First-principles data

With RPBE ΔSCF on r2SCAN+rVV10 geometries, we obtain for a Cl atom (bonded to Si of the surface; one of 2 alike) of reacted Si2Cl6 (split into Cl4Si2 (on Ni and Si) and 2 × Cl (on Si)) on bare (010) surface of NiSi (space group Pnma, b < a and b < c) (surface coverage 0.89 nm⁻²) (remark: not checked against measurements; the thin slab distorts; the surface is metastable, as it has a lower form; other products may be lower) a core-level Cl 2p3/2 binding-energy shift (relative to Cl bonded to Si in gaseous Si2Cl6, after adding the adsorbate-free surface's work function) of -3.20 eV.

Calculations on a Cl atom (bonded to Ru of the surface; one of 3 alike) of reacted InCl3 (split into In (on Ru) and 3 × Cl (on Ru)) on Ru(0001)-p(2×2)-O (θ = 1/4, hcp sites) (surface coverage 0.99 nm⁻²) with r2SCAN ΔSCF on r2SCAN+rVV10 geometries (remark: not checked against measurements; other products may be lower) yield a core-level Cl 2p3/2 binding-energy shift (relative to Cl bonded to In in gaseous InCl3, after adding the adsorbate-free surface's work function) of -3.46 eV, an initial-state part of the Cl 2p3/2 shift (relative to Cl bonded to In in gaseous InCl3, after adding the adsorbate-free surface's work function) of -0.53 eV and a final-state (screening) part of the Cl 2p3/2 shift (relative to Cl bonded to In in gaseous InCl3, after adding the adsorbate-free surface's work function) of -2.93 eV.

Calculations on a Cl atom (bonded to Al and 2 Ru of the surface; one of 2 alike) of reacted WCl5 (split into Cl3W (on Al and Ru) and 2 × Cl (on Al and Ru)) on clean (110) surface of RuAl (surface coverage 1.00 nm⁻²) with r2SCAN ΔSCF on r2SCAN+rVV10 geometries (remark: not checked against measurements; other products may be lower) yield a core-level Cl 2p3/2 binding-energy shift (relative to Cl bonded to H in gaseous HCl, after adding the adsorbate-free surface's work function) of -3.76 eV, an initial-state part of the Cl 2p3/2 shift (relative to Cl bonded to H in gaseous HCl, after adding the adsorbate-free surface's work function) of 0.63 eV and a final-state (screening) part of the Cl 2p3/2 shift (relative to Cl bonded to H in gaseous HCl, after adding the adsorbate-free surface's work function) of -4.39 eV.

With r2SCAN ΔSCF on r2SCAN+rVV10 geometries, we obtain for a Cl atom (in Cl2P; bonded to P) of reacted PCl3 (split into Cl2P (on Ir and O) and Cl (on Ir)) on (2×2) phase of fcc-site O on Ir(111) at 1/4 ML coverage (surface coverage 0.98 nm⁻²) (remark: not checked against measurements; other products may be lower) a core-level Cl 2p3/2 binding-energy shift (relative to Cl bonded to P in gaseous PCl3, after adding the adsorbate-free surface's work function) of -1.66 eV, an initial-state part of the Cl 2p3/2 shift (relative to Cl bonded to P in gaseous PCl3, after adding the adsorbate-free surface's work function) of 0.60 eV and a final-state (screening) part of the Cl 2p3/2 shift (relative to Cl bonded to P in gaseous PCl3, after adding the adsorbate-free surface's work function) of -2.26 eV.

With RPBE ΔSCF on r2SCAN+rVV10 geometries, we obtain for a Cl atom (in Cl2HSi; bonded to Si) of reacted SiHCl3 (split into Cl2HSi (on W) and Cl (on W)) on bare W(110) (coverage 0.88 per nm²) (remark: not checked against measurements; other products may be lower) a core-level Cl 2p3/2 binding-energy shift (relative to Cl bonded to Si in gaseous SiHCl3, after adding the adsorbate-free surface's work function) of -2.80 eV.

With r2SCAN ΔSCF on r2SCAN+rVV10 geometries, we obtain for a Cl atom (bonded to Ga of the surface) of reacted SiHCl3 (split into Cl2HSi (on O and Zn) and Cl (on Ga)) on pristine am-InGaZnO$_4$ surface (surface coverage 0.86 nm⁻²) (remark: not checked against measurements; one small patch, and a learned potential made the glass; other products may be lower) a core-level Cl 2p3/2 binding-energy shift (relative to Cl bonded to Si in gaseous SiHCl3) of -1.87 eV, an initial-state part of the Cl 2p3/2 shift (relative to Cl bonded to Si in gaseous SiHCl3) of -0.58 eV and a final-state (screening) part of the Cl 2p3/2 shift (relative to Cl bonded to Si in gaseous SiHCl3) of -1.29 eV.

Calculations on a Cl atom (in Cl3Hf; bonded to Hf) of the adsorbed product of the step N-H* + HfCl4 → N-HfCl3* + HCl on β-Si$_3$N$_4$ (10$\bar{1}$0) with surface densities of 4.5 nm⁻² for NH$_2$ and 4.5 nm⁻² for NH (surface coverage 0.76 nm⁻²) with HSE06 ΔSCF on r2SCAN+rVV10 geometries (remark: not checked against measurements; the product may have lower forms) yield a core-level Cl 2p3/2 binding-energy shift (relative to Cl bonded to Hf in gaseous HfCl4) of -2.35 eV.

With RPBE ΔSCF on r2SCAN+rVV10 geometries, we obtain for a Cl atom (in Cl2HSi; bonded to Si, and to Ta of the surface; one of 2 alike) of reacted SiHCl3 (split into Cl2HSi (on Ta) and Cl (on Ta)) on bare, distorted (100) surface of cubic TaN (surface coverage 0.65 nm⁻²) (remark: not checked against measurements; the thin slab distorts; the surface is metastable, as it has a lower form; the slab is probably too thin, so it may be 0.4 eV off; other products may be lower) a core-level Cl 2p3/2 binding-energy shift (relative to Cl bonded to Si in gaseous SiHCl3, after adding the adsorbate-free surface's work function) of -3.07 eV.

Calculations on a Cl atom (in AlCl3; bonded to Al; one of 6 alike) of reacted Al2Cl6 (split into 2 × AlCl3 (on O)) on α-cristobalite SiO$_2$ (101) with silanol number α$_{OH}$ = 4.9 nm⁻² (single silanols) (surface coverage 0.61 nm⁻²) with PBEsol ΔSCF on r2SCAN+rVV10 geometries (remark: not checked against measurements; other products may be lower) yield a core-level Cl 2p3/2 binding-energy shift (relative to Cl bonded to Al in gaseous Al2Cl6) of -1.38 eV.

With PBEsol ΔSCF on r2SCAN+rVV10 geometries, we obtain for a Cl atom (bonded to Al of the surface) of the adsorbed product of the step MoOCl4 → MoOCl3* + Cl* on pristine aluminum (111) substrate (surface coverage 0.91 nm⁻²) (remark: not checked against measurements; the product may have lower forms) a core-level Cl 2p3/2 binding-energy shift (relative to Cl bonded to Mo in gaseous MoOCl4, after adding the adsorbate-free surface's work function) of -3.67 eV.

Calculations on a Cl atom (bonded to Hf of the surface; accepting an H bond from N, accepting an H bond from O) of reacted SiMe3Cl (split into C3H9Si (on N) and Cl (on Hf)) on aminated m-HfO$_2$(001) with 3.8 bridging NH$_2$/nm² and 3.8 bridging OH/nm² (surface coverage 0.95 nm⁻²) with r2SCAN ΔSCF on r2SCAN+rVV10 geometries (remark: not checked against measurements; the surface is metastable, as it has a lower form; other products may be lower) yield a core-level Cl 2p3/2 binding-energy shift (relative to Cl bonded to Si in gaseous SiMe3Cl) of -3.20 eV, an initial-state part of the Cl 2p3/2 shift (relative to Cl bonded to Si in gaseous SiMe3Cl) of -1.68 eV and a final-state (screening) part of the Cl 2p3/2 shift (relative to Cl bonded to Si in gaseous SiMe3Cl) of -1.52 eV.

Calculations on a Cl atom (bonded to In; Cl-In 2.36 Å) of intact adsorbed InCl3 on amorphous Al2O3 with 7.2 OH per nm² (coverage 0.90 per nm²) with r2SCAN ΔSCF on r2SCAN+rVV10 geometries (remark: not checked against measurements; one small patch, and a learned potential made the glass; the surface is metastable, as it has a lower form; a bond of the surface opens) yield a core-level Cl 2p3/2 binding-energy shift (relative to Cl bonded to In in gaseous InCl3) of -2.97 eV, an initial-state part of the Cl 2p3/2 shift (relative to Cl bonded to In in gaseous InCl3) of -2.15 eV and a final-state (screening) part of the Cl 2p3/2 shift (relative to Cl bonded to In in gaseous InCl3) of -0.82 eV.

With r2SCAN ΔSCF on r2SCAN+rVV10 geometries, we obtain for a Cl atom (in Cl2HSi; bonded to Si; one of 2 alike) of the adsorbed product of the step Si-H* + SiHCl3 → Si-SiHCl2* + HCl on H-covered Si(100)-p(2×1) with all dimers doubly occupied (one H per dimer Si) (surface coverage 0.85 nm⁻²) (remark: not checked against measurements; the product may have lower forms) a core-level Cl 2p3/2 binding-energy shift (relative to Cl bonded to Si in gaseous SiHCl3) of -2.15 eV, an initial-state part of the Cl 2p3/2 shift (relative to Cl bonded to Si in gaseous SiHCl3) of -0.43 eV and a final-state (screening) part of the Cl 2p3/2 shift (relative to Cl bonded to Si in gaseous SiHCl3) of -1.72 eV.

Calculations on a Cl atom (in AlCl2; bonded to Al; Cl-Al 2.08 Å) of reacted AlCl3 (split into AlCl2 (on O) and Cl (on Mo)) on Mo(110), with half a layer of O in threefold hollows (2×1) (coverage 0.89 per nm²) with RPBE ΔSCF on r2SCAN+rVV10 geometries (remark: not checked against measurements; other products may be lower) yield a core-level Cl 2p3/2 binding-energy shift (relative to Cl bonded to Al in gaseous AlCl3, after adding the adsorbate-free surface's work function) of -2.22 eV.

With RPBE ΔSCF on r2SCAN+rVV10 geometries, we obtain for a Cl atom (bonded to Ti of the surface) of reacted SiH2Cl2 (split into ClH2Si (on Ti) and Cl (on Ti)) on clean (100) surface of TiN (surface coverage 0.86 nm⁻²) (remark: not checked against measurements; other products may be lower) a core-level Cl 2p3/2 binding-energy shift (relative to Cl bonded to Si in gaseous SiH2Cl2, after adding the adsorbate-free surface's work function) of -5.77 eV.

With r2SCAN ΔSCF on r2SCAN+rVV10 geometries, we obtain for a Cl atom (in Cl2W; bonded to W) of reacted WCl5 (split into Cl2W (on Co and Si), 2 × Cl (on Si) and Cl (on Co and Si)) on CoSi$_2$(111) (bare, Si-Co-Si termination) (surface coverage 0.91 nm⁻²) (remark: not checked against measurements; other products may be lower) a core-level Cl 2p3/2 binding-energy shift (relative to Cl bonded to H in gaseous HCl, after adding the adsorbate-free surface's work function) of -4.15 eV, an initial-state part of the Cl 2p3/2 shift (relative to Cl bonded to H in gaseous HCl, after adding the adsorbate-free surface's work function) of -0.21 eV and a final-state (screening) part of the Cl 2p3/2 shift (relative to Cl bonded to H in gaseous HCl, after adding the adsorbate-free surface's work function) of -3.94 eV.